an O dangling bond (backed by one Si) with F in place of the O near the interface of SiO2 on Si0.75Ge0.25(110) strained to Si, 5.8 Å into the amorphous SiO2 from interface 1
functional: HSE06 hybrid DFT
remark: one site in one model; shallow levels aren't counted
stable charge state for E_F from E_V to E_C in Si0.75Ge0.25: 0.00 e

trivalent Si (bonded to one Ge, one O and one Si) with added F near the interface of the HfO2/SiO2 gate dielectric with strained Si0.75Ge0.25(001) lattice-matched to Si, 0.6 Å into the Si0.75Ge0.25 from interface 1, its upper (001) face against SiO2
functional: HISS
remark: one site in one model; shallow levels aren't counted; a lower structure may be missing
stable charge state for E_F from E_V to E_C in Si0.75Ge0.25: 0.00 e